We ran scalar-relativistic r2SCAN on a neutral He atom interacting with a neutral Au atom in vacuum (lowest state identified, spin-unrestricted SCF) and found that its net number of unpaired electrons at 0.8 Å is 1, its net number of unpaired electrons at 0.9 Å is 1, its net number of unpaired electrons at 1 Å is 1, its net number of unpaired electrons at 1.1 Å is 1, its net number of unpaired electrons at 1.2 Å is 1 and its net number of unpaired electrons at 1.3 Å is 1. When a neutral Rb atom interacting with a neutral W atom in vacuum (lowest state identified, spin-unrestricted SCF) is calculated with scalar-relativistic r2SCAN, the net number of unpaired electrons at 2.4 Å is 5, the net number of unpaired electrons at 2.6 Å is 5 and the net number of unpaired electrons at 2.8 Å is 5. When a neutral B atom interacting with a neutral Bi atom in vacuum (lowest state identified, spin-unrestricted SCF) is calculated with scalar-relativistic CCSD(T) (remark: unlike r2SCAN's), the net number of unpaired electrons at 1.8 Å is 0.00. When a neutral N atom interacting with a neutral Sb atom in vacuum (lowest state identified, spin-unrestricted SCF) is calculated with scalar-relativistic r2SCAN, the net number of unpaired electrons at 0.45 Å is 2, the net number of unpaired electrons at 0.5 Å is 2, the net number of unpaired electrons at 0.6 Å is 2, the net number of unpaired electrons at 0.7 Å is 2, the net number of unpaired electrons at 0.8 Å is 2 and the net number of unpaired electrons at 0.9 Å is 2. We ran scalar-relativistic r2SCAN on a neutral Ne atom interacting with a neutral Rh atom in vacuum (lowest state identified, spin-unrestricted SCF) and found that its net number of unpaired electrons at 1.1 Å is 1, its net number of unpaired electrons at 1.2 Å is 1, its net number of unpaired electrons at 1.3 Å is 1, its net number of unpaired electrons at 1.4 Å is 1, its net number of unpaired electrons at 1.5 Å is 1 and its net number of unpaired electrons at 1.6 Å is 1. We ran scalar-relativistic CCSD(T) on a neutral H atom interacting with a neutral W atom in vacuum (lowest state identified, spin-unrestricted SCF) (remark: unlike r2SCAN's) and found that its net number of unpaired electrons at 0.5 Å is 3, its net number of unpaired electrons at 0.6 Å is 3, its net number of unpaired electrons at 0.7 Å is 3, its net number of unpaired electrons at 0.8 Å is 3, its net number of unpaired electrons at 0.9 Å is 3 and its net number of unpaired electrons at 1 Å is 3. When a neutral In atom interacting with a neutral Pb atom in vacuum (lowest state identified, spin-unrestricted SCF) is calculated with scalar-relativistic LDA (remark: unlike r2SCAN's), the net number of unpaired electrons at 2.2 Å is 1. We ran scalar-relativistic Hartree-Fock on a neutral Cl atom interacting with a neutral La atom in vacuum (lowest state identified, spin-unrestricted SCF) (remark: unlike r2SCAN's) and found that its net number of unpaired electrons at 0.3 Å is 2, its net number of unpaired electrons at 0.4 Å is 0.00, its net number of unpaired electrons at 0.9 Å is 2, its net number of unpaired electrons at 1.3 Å is 4 and its net number of unpaired electrons at 2 Å is 0.00.